Computed values

Task: estimate the HSE06 result for the (P_Si–O_i) defect complex in α-quartz O2Si (most stable geometry for each charge state) (remark: not checked against measurements).
Answer: acceptor ionization energy (0/-) 3.12 eV, d(E_T − E_V)/dp, 0/-1 level 67 meV/GPa and pressure coefficient of the depth of the (0/-1) charge transition level below the conduction band edge 38 meV/GPa

Q: What does HSE06 give for a Zn_i center in β-N4Si3 (space group P6_3/m, #176) (remark: a lower state may be missing; the host's gap may be too narrow; this method missed its lab check)?
A: The charge-state transition level (2+/+) referenced to the VBM is 2.49 eV, the charge-state transition level (2+/+) under the CBM is 3.28 eV, the charge-state transition level (+/0) referenced to the VBM is 3.03 eV, the donor ionization energy (+/0) is 2.74 eV, the charge-state transition level (0/2-) referenced to the VBM is 5.14 eV and the charge-state transition level (0/2-) under the CBM is 0.62 eV.

Task: estimate the HISS result for P on O's site in InGaZnO4 (space group P2/m) (with its cations ordered, on the O site with 2 Ga + 2 Zn neighbours at a mean 2.03 Å, net spin 1 μB at charge +2 and 0 μB at charge +1) (remark: one charge is never the lowest (negative U); this method missed its lab check).
Answer: charge-state transition level (2+/+) referenced to the VBM 1.77 eV and charge-state transition level (2+/+) under the CBM 2.27 eV

Task: estimate the HSE06 result for a N_O center in rhombohedral AlLaO3 (most stable geometry for each charge state) (remark: not checked against measurements).
Answer: acceptor ionization energy (0/-) 1.95 eV

Q: What does r2SCAN+rVV10 give for an adatom of Br on free-standing monolayer 2H-WSe2 (remark: such values missed their lab check)?
A: The charge-state transition level (+/0) referenced to the VBM is -0.33 eV, the donor ionization energy (+/0) is 2.03 eV, the defect level ε(+1/0) with respect to the vacuum level is -5.67 eV, the acceptor ionization energy (0/-) is 0.72 eV, the charge-state transition level (0/-) under the CBM is 0.98 eV and the defect level ε(0/-1) with respect to the vacuum level is -4.62 eV.

Task: estimate the DD-RSH-CAM result for a Fe_Si center in 4H-CSi (at the 2b Wyckoff position with 4 C nearest neighbours, average distance 1.89 Å) (remark: less sure for a partly filled d or f shell; a charge may not be stable; this method missed its lab check).
Answer: charge-state transition level (-/2-) referenced to the VBM 3.26 eV and charge-state transition level (-/2-) under the CBM 0.08 eV

Task: estimate the r2SCAN+rVV10 + SOC result for Zr-substitutional Nb in freestanding ML 1T-ZrSe2 (remark: depends on the cell's size; such values missed their lab check).
Answer: charge-state transition level (-/2-) referenced to the VBM 0.95 eV, charge-state transition level (-/2-) under the CBM -0.26 eV and defect level ε(-1/-2) with respect to the vacuum level -4.88 eV

Task: estimate the r2SCAN with HSE06 band edges + a hydrogenic model with r2SCAN's band mass result for Ge on Ga's site in wurtzite GaN (space group P63mc) (remark: the host's gap may be too narrow; this method missed its lab check).
Answer: charge-state transition level (+/0) referenced to the VBM 3.19 eV and donor ionization energy (+/0) 0.03 eV
In the lab, GaN (P63mc) shows a defect level below the conduction band of 30 meV, or 0.03 eV (for Ge, donor, Ga site, optical studies).

Q: What does HSE06 give for a Na_Mg center in normal spinel Al2MgO4 (remark: a lower state may be missing; the host's gap may be too narrow; not checked against measurements)?
A: The acceptor ionization energy (0/-) is 1.01 eV and the charge-state transition level (0/-) under the CBM is 6.17 eV.

Q: What does DD-RSH-CAM give for Au on Mg's site in MgO (space group Fm-3m) (remark: spin-orbit coupling matters here, and is left out; less sure for a partly filled d or f shell; a charge may not be stable; the host's gap may be too wide; this method missed its lab check)?
A: The charge-state transition level (2-/3-) referenced to the VBM is 8.40 eV and the charge-state transition level (2-/3-) under the CBM is 0.13 eV.

Task: estimate the G₀W₀@r2SCAN + r2SCAN relaxation energies result for a Pd_Si center in Si (remark: less sure for a partly filled d or f shell; not converged with the cell's size; not checked against measurements).
Answer: acceptor ionization energy (0/-) 0.96 eV
Experimentally, Si (Fd-3m) has a defect level above the valence band of 0.34 eV (for Pd, acceptor).

Q: What does DD-RSH-CAM give for a Mo_i center in zeta-Nb2O5 (remark: a lower state may be missing; the guest may have taken a host atom's site; less sure for a partly filled d or f shell; an unsure finite-size correction; this method missed its lab check)?
A: The charge-state transition level (6+/5+) referenced to the VBM is 2.20 eV and the charge-state transition level (6+/5+) under the CBM is 2.77 eV.